compound  system  theory  remark  result
amorphous InGaZnO4 generated with a cooling rate of 3 K/ps  O atom (bonded to 2 In and 1 Ga; 3.67 Å from the defect) at interstitial H (charge +1; as a hydroxyl; nearest metals Zn at 2.6 Å, Ga at 2.6 Å, Zn at 2.7 Å, In at 2.8 Å and In at 3.2 Å)  DFT-r2SCAN  such values missed their lab check; a learned potential made the glass; includes a lasting rearrangement of the glass  quadrupole coupling C_Q of ¹⁷O 4.18 MHz; field-gradient asymmetry η 0.53
non-crystalline In–Ga–Zn oxide with [In]:[Ga]:[Zn] = 5:1:3  O atom (bonded to 4 In; to 3 In without the defect; 2.95 Å from the defect) at interstitial H (charge -1; as a hydroxyl; nearest metals In at 2.4 Å, In at 2.6 Å, In at 2.6 Å, Ga at 2.7 Å and In at 3.0 Å)  LAK on r²SCAN geometries  such values missed their lab check; a learned potential made the glass; the structure isn't a minimum in HSE06; it may ionize in a larger cell; metals trap two of the electrons, and in HSE06 such forms are almost never as stable as charge +1  quadrupole coupling C_Q of ¹⁷O 2.92 MHz
non-crystalline In–Ga–Zn oxide with [In]:[Ga]:[Zn] = 2:1:1  O atom (bonded to 2 Ga and 2 Zn; 2.62 Å from the defect) at an O vacancy holding one H (charge +1; as H on metal; the missing O was bonded to 2 Ga and 1 Zn; nearest metals Ga at 1.9 Å, Zn at 1.9 Å, Ga at 2.4 Å, Ga at 2.4 Å and Ga at 3.4 Å)  DFT-r2SCAN  such values missed their lab check; a learned potential made the glass; the sign means little, as η is near 1  quadrupole coupling C_Q of ¹⁷O 2.56 MHz; field-gradient asymmetry η 0.94
non-crystalline In–Ga–Zn oxide with [In]:[Ga]:[Zn] = 4:2:3  O atom (bonded to 2 In and 1 Zn at 1.95 to 2.12 Å), no defects, quench #3  LAK on r²SCAN geometries  such values missed their lab check; a learned potential made the glass  quadrupole coupling C_Q of ¹⁷O 5.66 MHz
amorphous In-Zn-O with In:Zn = 2:1  O atom (bonded to 3 In and 1 Zn at 2.09 to 2.21 Å), no defects, quench #2  DFT-r2SCAN  such values missed their lab check; a learned potential made the glass; the sign means little, as η is near 1  quadrupole coupling C_Q of ¹⁷O 2.30 MHz; field-gradient asymmetry η 0.94
non-crystalline In–Ga–Zn oxide with [In]:[Ga]:[Zn] = 10:1:1  O atom (of a hydroxyl; neighbours In at 2.12 Å (which has 6 O), In at 2.20 Å (5 O); H at 0.968 Å; 0.97 Å from the defect) at an O vacancy holding two H (charge +2; as one H on metal and a hydroxyl; the missing O was bonded to 3 In; nearest metals In at 1.8 Å, In at 2.3 Å, In at 2.3 Å, In at 3.2 Å and In at 3.6 Å)  DFT-r2SCAN  such values missed their lab check; a learned potential made the glass  quadrupole coupling C_Q of ¹⁷O -6.86 MHz; field-gradient asymmetry η 0.65
non-crystalline In–Ga–Zn oxide with [In]:[Ga]:[Zn] = 1:1:4  O atom (bonded to 1 Ga and 3 Zn; 3.27 Å from the defect) at an O vacancy (charge 0; the missing O was bonded to 4 Zn; nearest metals Zn at 1.7 Å, Zn at 1.8 Å, Zn at 2.0 Å, Zn at 2.1 Å and Zn at 2.8 Å)  LAK on r²SCAN geometries  such values missed their lab check; a learned potential made the glass  quadrupole coupling C_Q of ¹⁷O 2.39 MHz
non-crystalline In–Ga–Zn oxide with [In]:[Ga]:[Zn] = 2:2:1  O atom (bonded to 3 In; 3.63 Å from the defect) at interstitial H (charge -1; as a hydroxyl; nearest metals Ga at 2.3 Å, Ga at 2.8 Å, In at 2.9 Å, Zn at 2.9 Å and In at 3.3 Å)  LAK on r²SCAN geometries  such values missed their lab check; a learned potential made the glass; metals trap two of the electrons, and in HSE06 such forms are almost never as stable as charge +1; includes a lasting rearrangement of the glass  quadrupole coupling C_Q of ¹⁷O 3.54 MHz
non-crystalline In–Ga–Zn oxide with [In]:[Ga]:[Zn] = 1:3:2  O atom (bonded to 1 In, 1 Ga and 1 Zn at 1.87 to 2.10 Å), no defects, quench #3  HSE06 on r²SCAN geometries  such values missed their lab check; a learned potential made the glass  quadrupole coupling C_Q of ¹⁷O 4.68 MHz
non-crystalline In–Ga–Zn oxide with [In]:[Ga]:[Zn] = 1:3:6  O atom (of a hydroxyl; neighbours Zn at 2.04 Å (which has 5 O), Zn at 2.09 Å (4 O), In at 2.15 Å (6 O); H at 1.028 Å; 1.03 Å from the defect) at interstitial H (charge +1; as a hydroxyl; nearest metals Zn at 2.5 Å, Zn at 2.7 Å, In at 2.7 Å, Zn at 2.7 Å and Ga at 2.8 Å)  HSE06 on r²SCAN geometries  such values missed their lab check; a learned potential made the glass; includes a lasting rearrangement of the glass; the sign means little, as η is near 1  quadrupole coupling C_Q of ¹⁷O 3.96 MHz; field-gradient asymmetry η 0.75
amorphous In-Zn-O with In:Zn = 5:1  O atom (bonded to 4 In; 3.06 Å from the defect) at interstitial H (charge -1; as a hydroxyl; nearest metals In at 2.7 Å, In at 2.8 Å, In at 2.8 Å, In at 2.8 Å and In at 2.9 Å)  LAK on r²SCAN geometries  such values missed their lab check; a learned potential made the glass; metals trap two of the electrons, and in HSE06 such forms are almost never as stable as charge +1; includes a lasting rearrangement of the glass  quadrupole coupling C_Q of ¹⁷O -1.05 MHz
non-crystalline In–Ga–Zn oxide with [In]:[Ga]:[Zn] = 3:1:2  O atom (bonded to 1 In and 3 Zn; 3.78 Å from the defect) at an O vacancy (charge 0; the missing O was bonded to 2 In and 1 Ga; nearest metals In at 1.7 Å, In at 2.3 Å, Ga at 2.4 Å, Ga at 3.1 Å and Zn at 3.5 Å)  HSE06 on r²SCAN geometries  such values missed their lab check; a learned potential made the glass; it may ionize in a larger cell  quadrupole coupling C_Q of ¹⁷O 3.09 MHz
non-crystalline In–Ga–Zn oxide with [In]:[Ga]:[Zn] = 2:1:3  O atom (bonded to 1 Ga and 3 Zn; 3.77 Å from the defect) at interstitial H (charge -1; as a hydroxyl; nearest metals Zn at 2.4 Å, Zn at 2.5 Å, In at 2.6 Å, In at 2.6 Å and In at 2.7 Å)  DFT-r2SCAN  such values missed their lab check; a learned potential made the glass; metals trap two of the electrons, and in HSE06 such forms are almost never as stable as charge +1; includes a lasting rearrangement of the glass  quadrupole coupling C_Q of ¹⁷O -2.47 MHz; field-gradient asymmetry η 0.78
amorphous In-Ga oxide (In:Ga = 1:5)  O atom (bonded to 3 Ga; 2.75 Å from the defect) at an O vacancy holding one H (charge +1; as H on metal; the missing O was bonded to 3 Ga; nearest metals Ga at 1.8 Å, Ga at 2.2 Å, Ga at 2.3 Å, Ga at 2.8 Å and Ga at 3.4 Å)  LAK on r²SCAN geometries  such values missed their lab check; a learned potential made the glass  quadrupole coupling C_Q of ¹⁷O 5.43 MHz
amorphous In-Ga-Zn oxide (In:Ga:Zn = 1:4:1)  O atom (bonded to 2 Ga and 1 Zn; 2.72 Å from the defect) at interstitial H (charge -1; as H on metal; nearest metals Ga at 1.5 Å, Zn at 1.7 Å, Ga at 2.9 Å, Ga at 3.3 Å and Ga at 3.4 Å)  DFT-r2SCAN  such values missed their lab check; a learned potential made the glass; usually not the lowest form at this charge  quadrupole coupling C_Q of ¹⁷O 5.44 MHz; field-gradient asymmetry η 0.31
amorphous Ga-Zn-O with Ga:Zn = 1:1  O atom (bonded to 1 Ga and 3 Zn; 3.53 Å from the defect) at interstitial H (charge -1; as a hydroxyl; nearest metals Ga at 2.4 Å, Zn at 2.4 Å, Zn at 2.7 Å, Zn at 3.1 Å and Zn at 3.2 Å)  HSE06 on r²SCAN geometries  such values missed their lab check; a learned potential made the glass; metals trap two of the electrons, and in HSE06 such forms are almost never as stable as charge +1; includes a lasting rearrangement of the glass  quadrupole coupling C_Q of ¹⁷O 4.44 MHz
non-crystalline In–Ga–Zn oxide with [In]:[Ga]:[Zn] = 4:1:1  O atom (bonded to 3 In and 1 Zn; 2.80 Å from the defect) at an O vacancy holding one H (charge +1; as H on metal; the missing O was bonded to 2 In, 1 Ga and 1 Zn; nearest metals In at 2.1 Å, Ga at 2.1 Å, In at 2.2 Å, Zn at 2.4 Å and Zn at 3.4 Å)  DFT-r2SCAN  such values missed their lab check; a learned potential made the glass  quadrupole coupling C_Q of ¹⁷O -3.70 MHz; field-gradient asymmetry η 0.76
non-crystalline In–Ga–Zn oxide with [In]:[Ga]:[Zn] = 5:1:6  O atom (bonded to 2 In, 1 Ga and 1 Zn at 1.87 to 2.26 Å), no defects, quench #2  r²SCAN with semicore states  such values missed their lab check; a learned potential made the glass  quadrupole coupling C_Q of ¹⁷O -2.09 MHz
amorphous Ga-Zn oxide (Ga:Zn = 2:1)  O atom (bonded to 3 Ga; 2.68 Å from the defect) at an O vacancy holding one H (charge +1; as H on metal; the missing O was bonded to 3 Ga; nearest metals Ga at 1.8 Å, Ga at 2.0 Å, Ga at 2.3 Å, Zn at 3.2 Å and Ga at 3.3 Å)  LAK on r²SCAN geometries  such values missed their lab check; a learned potential made the glass  quadrupole coupling C_Q of ¹⁷O 5.61 MHz
amorphous In-Ga-Zn oxide (In:Ga:Zn = 1:2:1)  O atom (bonded to 2 In and 2 Zn; 3.51 Å from the defect) at an O vacancy (charge 0; the missing O was bonded to 1 In, 1 Ga and 1 Zn; nearest metals Ga at 1.6 Å, Zn at 1.8 Å, In at 2.0 Å, Zn at 3.4 Å and Ga at 3.5 Å)  LAK on r²SCAN geometries  such values missed their lab check; a learned potential made the glass  quadrupole coupling C_Q of ¹⁷O -1.66 MHz
non-crystalline In–Ga–Zn oxide with [In]:[Ga]:[Zn] = 2:1:2  O atom (bonded to 2 In, 1 Ga and 1 Zn; 3.88 Å from the defect) at interstitial H (charge +1; as a hydroxyl; nearest metals Zn at 2.4 Å, In at 2.5 Å, Ga at 2.5 Å, Ga at 2.5 Å and Zn at 2.6 Å)  DFT-r2SCAN  such values missed their lab check; a learned potential made the glass  quadrupole coupling C_Q of ¹⁷O -3.76 MHz; field-gradient asymmetry η 0.43
amorphous form of In2O3  O atom (bonded to 4 In; 2.83 Å from the defect) at an O vacancy holding two H (charge +2; as one H on metal and a hydroxyl; the missing O was bonded to 4 In; nearest metals In at 1.9 Å, In at 2.2 Å, In at 2.3 Å, In at 2.5 Å and In at 3.7 Å)  HSE06 on r²SCAN geometries  such values missed their lab check; a learned potential made the glass; the sign means little, as η is near 1  quadrupole coupling C_Q of ¹⁷O 2.89 MHz
amorphous In-Ga-O with In:Ga = 1:2  O atom (bonded to 2 In and 1 Ga; 3.94 Å from the defect) at interstitial H (charge +1; as a hydroxyl; nearest metals Ga at 2.4 Å, In at 2.5 Å, Ga at 2.6 Å, In at 2.7 Å and Ga at 2.8 Å)  HSE06 on r²SCAN geometries  such values missed their lab check; a learned potential made the glass  quadrupole coupling C_Q of ¹⁷O 5.88 MHz
amorphous In-Zn-O with In:Zn = 1:5  O atom (bonded to 2 In and 3 Zn; to 1 In and 3 Zn without the defect; 2.94 Å from the defect) at an O vacancy (charge 0; the missing O was bonded to 3 In; nearest metals In at 1.8 Å, In at 1.9 Å, In at 2.3 Å, Zn at 3.1 Å and Zn at 3.2 Å)  HSE06 on r²SCAN geometries  such values missed their lab check; a learned potential made the glass  quadrupole coupling C_Q of ¹⁷O 2.27 MHz